| Crystal | Space group | Functional | Remark | Density of states within about 0.4 eV of the Fermi level [states/eV per atom] |
|---|---|---|---|---|
| In10NP | P2/m | HSE | doubtful: the cells may differ in a second way, such as a distortion that only some of them made, so their differences needn't come from the stated change | 0.308 |